{"formula": "intermetallic La4Hf", "sg": "R-3m", "case": "pressurized to 2 GPa", "xc": "HISS", "calculated bandgap energy [eV]": 0.00}